DFT results

Formula & Space group & Case & Theory & Result \\
\hline
Ba$_{4}$SeSH$_{4}$ & Cmmm & - & PET-OMat-S+D3(BJ) (machine-learned potential) & bulk modulus B$_{0}$ 36 GPa \\
Ge$_{2}$BiSbSe$_{5}$ & Cm & uniaxial [100] strain of +0.5% & r2SCAN & longest Se–X distance (X = first-shell neighbor) 3.462 Å \\